DFT results

r2SCAN+rVV10 run on BeSe [P-3m1] finished: band gap pressure coefficient = -44.0 meV/GPa, calculated derivative of the band gap with respect to ln V = 1.17 eV, calculated slope of the minimum direct gap vs. ln(V/V_0) = 0.35 eV, bulk modulus = 26.6 GPa; vs measured: BeSe (zincblende, F-43m): bulk modulus = 92 GPa
r2SCAN+rVV10 run on Ga1 Se2 [P-1] finished: band gap pressure coefficient = 85.9 meV/GPa, calculated derivative of the band gap with respect to ln V = -1.46 eV, calculated slope of the minimum direct gap vs. ln(V/V_0) = -1.90 eV, bulk modulus = 17.0 GPa
r2SCAN+rVV10 run on C25H35NO4 [P1] finished: band gap pressure coefficient = -37.1 meV/GPa, calculated derivative of the band gap with respect to ln V = 0.36 eV, calculated slope of the minimum direct gap vs. ln(V/V_0) = 0.33 eV, bulk modulus = 9.6 GPa
r²SCAN run on Ba1 Ge1 O6 Te1 [P312] finished: band gap pressure coefficient = 50.1 meV/GPa, calculated derivative of the band gap with respect to ln V = -5.03 eV, calculated slope of the minimum direct gap vs. ln(V/V_0) = -5.40 eV, bulk modulus = 100 GPa
r2SCAN+U run on K3Co2F7 [C2] finished: band gap pressure coefficient = -13.8 meV/GPa, calculated derivative of the band gap with respect to ln V = 0.86 eV, calculated slope of the minimum direct gap vs. ln(V/V_0) = 0.84 eV, d(log moment)/d(log volume) = 0.05, bulk modulus = 62.3 GPa
r2SCAN+rVV10 run on Li2 O3 Se1 [P-1] finished: band gap pressure coefficient = -64.0 meV/GPa, calculated derivative of the band gap with respect to ln V = 1.58 eV, calculated slope of the minimum direct gap vs. ln(V/V_0) = 0.68 eV, bulk modulus = 24.6 GPa
r2SCAN+U run on Na1 O13 Ti8 [P1] finished: band gap pressure coefficient = -28.8 meV/GPa, calculated derivative of the band gap with respect to ln V = 4.12 eV, calculated slope of the minimum direct gap vs. ln(V/V_0) = 4.06 eV, d(log moment)/d(log volume) = 0.84, bulk modulus = 143 GPa
r²SCAN run on Dy2 O7 Tc2 [Fd-3m] (remark: 4f levels left out; 4f moments left out) finished: band gap pressure coefficient = -7.1 meV/GPa, calculated derivative of the band gap with respect to ln V = 1.46 eV, calculated slope of the minimum direct gap vs. ln(V/V_0) = 2.11 eV, d(log moment)/d(log volume) = 0.22, bulk modulus = 207 GPa
r2SCAN+rVV10 run on Ba3GeSe4 [Pmn21] finished: band gap pressure coefficient = -67.5 meV/GPa, calculated derivative of the band gap with respect to ln V = 2.34 eV, calculated slope of the minimum direct gap vs. ln(V/V_0) = 2.34 eV, bulk modulus = 34.6 GPa
r²SCAN run on KClF6 [R-3] finished: band gap pressure coefficient = -4.6 meV/GPa, calculated derivative of the band gap with respect to ln V = 0.09 eV, calculated slope of the minimum direct gap vs. ln(V/V_0) = -0.08 eV, bulk modulus = 19.9 GPa
r²SCAN run on K1 Na1 O5 Sm1 Ta1 [P4/nmm] (remark: 4f levels left out) finished: band gap pressure coefficient = 14.1 meV/GPa, calculated derivative of the band gap with respect to ln V = -1.18 eV, calculated slope of the minimum direct gap vs. ln(V/V_0) = -1.19 eV, bulk modulus = 84.1 GPa
r²SCAN run on K3 O7 Si2 Tb1 [P6_3/mcm] (remark: 4f levels left out) finished: band gap pressure coefficient = 27.2 meV/GPa, calculated derivative of the band gap with respect to ln V = -2.61 eV, calculated slope of the minimum direct gap vs. ln(V/V_0) = -2.61 eV, bulk modulus = 96.0 GPa